DFT results

HSEsol run on Mg₃Pd₄In₂ [P3̄m1] finished: density of states within about 0.2 eV of the Fermi level = 0.285 states/eV per atom